First-principles data

1. wurtzite AlN (P6_3mc), Ti-for-Al substitution neighboring H in an interstitial position, q = +1, S = 1/2, approximate Cs symmetry: PBEsol on HSE06 geometries (remark: this charge is never the stable one) net spin magnetization summed over all Al sites 0.08 electrons, net spin magnetization summed over all H sites 0.01 electrons, net spin magnetization summed over all N sites 0.10 electrons, net spin magnetization summed over all Ti sites 0.81 electrons
2. slab of Ge(111) whose top-layer atoms are each capped with one H, etch step (*Ge)GeHCl2 + HCl(g) → *GeH + GeHCl3(g) (HCl breaking the last Ge-Ge back bond), computational cell spanning 1.25 nm² in the surface plane: HSE06-D3(BJ)//r2SCAN+rVV10 (remark: not checked against measurements) E_ads = E(surface + reactant) − E(surface) − E(reactant) -0.27 eV, E(separated products) − E(separated reactants) 0.36 eV, reaction energy from separated reactants to adsorbed products -0.06 eV, desorption energy of the gas-phase product 0.42 eV
3. Si2CN4 (Aea2), Br-for-N substitution, at the 8b Wyckoff position with 1 C nearest neighbours, average distance 1.21 Å: r²SCAN Bader charge of the Br atom in charge state +2 0.44 e, Bader charge of the Br atom in charge state 0 -0.72 e
4. amorphous Y2O3 network, reaction Y-O + HBr → Y-Br + H-O of one molecule with one Y-O bond, arithmetic mean across 3 typical bonds: PBE0-D3(BJ) on r2SCAN+rVV10 geometries (remark: the same calculation in r2SCAN+rVV10 missed its lab check on reaction energies; a learned potential made the glass; the search is unsure in glasses with a metal; at some sites the attacked bond doesn't fully break) energy change on reaction, starting from the free gas and the gas-free glass (negative when favoured) -0.67 eV
5. bare (0001)-oriented cobalt surface, O atom (bonded to C; one of 3 alike) of intact adsorbed W(CO)6, surface coverage 1.19 nm⁻²: r2SCAN on r2SCAN+rVV10 geometries (remark: at best metastable, as a reacted form is lower) Bader charge on O in the ground state -1.12 e
6. NiSi (Pnma), Cr migration by the interstitial mechanism, axes b < a < c: PBEsol on r2SCAN geometries transition-state chromium magnetic moment 1.58 μ_B
7. wurtzite GaN (P63mc), Sn on Ga's site next to interstitial F, charge +1, C1 symmetry, local vibrational mode: the highest of 3, mostly of atoms other than the defect's F: PBEsol at r2SCAN's lattice (remark: may lie within the host's longitudinal optical band) harm. freq. 733 1/cm
8. diffusion of the pair of substitutional Sn and a vacancy on Al sites along the (112)[1-10] symmetric tilt grain boundary in θ-CuAl2: RPBE (remark: not checked against measurements) segregation energy relative to the same defect in bulk CuAl2 (negative = favourable) -1.06 eV
9. (101) surface of α-cristobalite SiO2 with 4.9 Q³ silanols/nm², band of the N-C stretch of CH2 bonded to C and N (mixed with the N-C stretch of CH3 bonded to N; the higher in wavenumber of 2 such; one mode per cell) at the reacting site after the step O-H* + Hf(NEtMe)4 → O-Hf(NEtMe)3* + HNEtMe, cell covering 1.6 square nanometres: r2SCAN+rVV10 (remark: not checked against measurements; the product may have lower forms) integrated IR absorption intensity per cell, polarised along the surface normal 25 km/mol
10. OH-functionalized amorphous InGaZnO4 (6.9 groups/nm²), reaction O-H* + GaCl3 → O-GaCl2* + HCl (first ligand exchange), calculated in a cell of 1.16 square nanometers: transition-state theory on r2SCAN+rVV10 (remark: this method missed its lab check on barriers; one patch of a glass that a learned potential made; the products lie above the transition state) log10(kf/s⁻¹) at 100 °C starting from the adsorbed pre-reaction complex -3.9, log10(kf/s⁻¹) at 200 °C starting from the adsorbed pre-reaction complex -0.4, log10(kf/s⁻¹) at 300 °C starting from the adsorbed pre-reaction complex 1.9, log10(kf/s⁻¹) at 400 °C starting from the adsorbed pre-reaction complex 3.5
11. Zn interstitial near the amorphous Al2O3/amorphous InGa3Zn2O8 interface, 0.7 Å into the amorphous InGa3Zn2O8 from interface 2, bonded to 4 O at charge +2, Fermi level at the VBM of amorphous InGa3Zn2O8, against hcp Zn: HISS (remark: one site in one model; includes a wider rearrangement of the stack; a hybrid's energy for a metal is a doubtful reference; not checked against measurements) E_f (q = +2) -6.26 eV
12. rutile GeO2, Ti in an interstitial position: r2SCAN with HSE06 band edges (remark: a lower state may be missing; an unsure finite-size correction) zero-phonon line (ZPL) for hole capture at q = +2 1.99 eV, relaxation energy E_rel (hole capture, initial charge +2) 1.13 eV, mean phonon energy of the q → q + 1 hole-capture transition with q = +2 76 meV, Huang–Rhys factor S (lower bound, hole capture, q = +2) 14.9, ΔEb (classical, nonradiative hole capture, q = +2) 0.17 eV, PL FWHM (300 K, hole capture, initial charge +2) 0.73 eV
13. Al2SbAs (P-4m2), O-for-Sb substitution, atomically ordered alloy: r2SCAN+rVV10 with HSE06 band edges (remark: spin-orbit coupling matters here, and is left out; this method missed its lab check) trap level Et − Ev (1+/1-) 0.52 eV, trap depth Ec − Et (1+/1-) 0.82 eV
14. bare (111)-oriented silver surface, ordered monolayer of the alcohol C4H10O (R-OH → RO* + ½ H2, R = butyl), 1-molecule cell, 4.63 molecules/nm²: rev-vdW-DF2 gauche defect count of the molecular tails 0 per cell, number of adsorbate–surface bonds averaged over the molecules 3 per molecule, average O(molecule)–Ag(surface) bond distance 2.31 Å
15. vacancy-compensated Tm-doped Pca2₁ Hf0.5Zr0.5O2, Tm on 6.25% of cation sites and vacancies on 1.56% of O sites, no applied stress, random alloy modelled by one Hf15Zr15Tm2O63 SQS, single-domain, axis convention: 1 the longest axis, 3 parallel to P on the fluorite-referenced branch: GGA-PBEsol (remark: not checked against measurements) elastic stiffness coefficient c44 (Voigt notation) 81 GPa, elastic stiffness coefficient c55 (Voigt notation) 78 GPa, elastic stiffness coefficient c66 (Voigt notation) 113 GPa
16. amorphous In-Ga-Zn-O (In:Ga:Zn = 1:3:6), Zn atom (bonded to 5 O; to 6 O without the defect; 3.46 Å from the defect) at an O vacancy with one H 2.4 Å away (charge -1; as H on metal; the missing O was bonded to 2 In, 1 Ga and 1 Zn; the metals nearest to the vacant site are In at 1.7 Å, Ga at 1.9 Å, Zn at 2.3 Å, In at 2.6 Å and Zn at 3.4 Å): r²SCAN (remark: not checked against measurements; a learned potential made the glass; it may ionize in a larger cell; metals trap two of the electrons, and in HSE06 such forms are almost never as stable as charge +1; without the cell's charged background, about 0.2 eV higher per unit of positive charge; with the core hole its sign may differ) Zn 1s XPS binding energy shift (initial-state approximation) referenced to the mean of all Zn sites in the defect-free film -0.08 eV, initial-state Zn 1s core-level binding energy shift relative to the same atom in the defect-free structure 0.13 eV
17. zinc-blende GaAs (F-43m), Zn on Ga's site next to a vacancy of As, in its lowest form at each charge: HSE06 trap level Et − Ev (2+/0) 0.34 eV, d(ET − EV)/dp, +2/0 level -96 meV/GPa, d[EC − ε(+2/0)]/dP 213 meV/GPa
18. AlAs (F-43m) with Te on 1.56% of the As sites (3.4×10²⁰ cm⁻³), periodic array of neutral dopants, at the undoped r2SCAN lattice, no spin-orbit coupling: HSE06 on r2SCAN geometries (remark: not checked against measurements) energy of the lowest split conduction-band-edge level in the doped crystal relative to the undoped edge -0.111 eV, spectral weight carried by the lowest level arising from the conduction-band-edge splitting 33 %, shift of the second-lowest split CBM level upon doping -0.014 eV, spectral weight of the second-lowest level formed by splitting of the conduction band edge Ec 67 %
19. organosilicate glass (SiCOH) with one methyl group to each Si (modelled as Si22C22O33H66), reaction Si-CH3 + HBr → Si-Br + CH4 of one molecule with one Si-CH3 bond, at one 1.85 Å bond picked for a low product, with the attacked Si bonded to 2 O and 2 C, and the leaving C to 3 H and 1 Si at angles of 111°, 111° and 112° to the bond: PBE0-D3(BJ) on r2SCAN+rVV10 geometries (remark: the same calculation in r2SCAN+rVV10 missed its lab check on reaction energies; the glass is a bond-switching model) reaction energy (relative to the gas-phase molecule and pristine glass, by-product in the gas phase, negative if exothermic) -1.19 eV
20. CH3C(CH2)CH3(ads) → CH3C(CH2)CH2(ads) + H(ads) on HfN(100) with mixed Hf/N termination: rev-vdW-DF2 (remark: this method missed its lab check) activation energy from the adsorbed reactant 0.83 eV, ETS − E(gas-phase reactant) -0.07 eV
21. heterostructure of monolayer PtSe2 on polar monolayer CuBiP2S6, √3×√3 supercell stacked on 1×1 with a 30° rotation, lattice mismatch taken up by the polar layer, whose dipole points towards the PtSe2 on its side with Cu: HSE06 on r2SCAN+rVV10 geometries (remark: not checked against measurements) valence band maximum of PtSe2 relative to that of the polar layer 0.547 eV, PtSe2 VB edge position relative to E_vac below the polar layer -6.416 eV, ECB of PtSe2 on the vacuum scale (zero in the vacuum beneath the polar layer) -4.474 eV
22. rhombohedral YOF (R-3m), Ir on Y's site, with the pure elements as reservoirs: HSE06 (remark: a hybrid suits this metal reservoir poorly; not checked against measurements) ΔHf (EF = E_VBM + Eg/2) 10.45 eV, energetically most favorable charge state, Fermi level halfway between VBM and CBM -1 e, formation energy at the VBM for charge state +3 4.93 eV, formation energy at the VBM for charge state +2 5.77 eV, formation energy at the VBM for charge state 0 10.64 eV, formation energy at the VBM for charge state -1 13.76 eV
23. one scandium atom on free-standing monolayer 1H-MoSe2 with oxygen in place of one selenium of the upper face: RPBE on r2SCAN+rVV10 geometries (remark: the same calculation in r2SCAN+rVV10 missed its lab check) E_bind at the most favourable binding site, free-atom reference, positive when bound 2.73 eV, ETS (through-sheet penetration, free atom = 0) -0.15 eV, lowest-energy-site energy with respect to an adatom on the pristine monolayer -1.44 eV, transition-state energy of through-layer migration, adatom on the pristine layer as reference 1.15 eV
24. the gas-phase ligand exchange SnHCl3 + BH3 → SnH2Cl2 + BH2Cl: transition-state theory with Eckart tunneling on CCSD(T)//ωB97X-D3(BJ) (remark: not checked against measurements; overstated, as the saddle lies below the reactants; its basis overbinds saddles with such heavy atoms, so the barrier is probably too low) log10(k∞/cm³ molecule⁻¹ s⁻¹) at 100 °C -14.4, log10(k∞/cm³ molecule⁻¹ s⁻¹) at 200 °C -14.2, log10(k∞/cm³ molecule⁻¹ s⁻¹) at 300 °C -14.0, log10(k∞/cm³ molecule⁻¹ s⁻¹) at 400 °C -13.8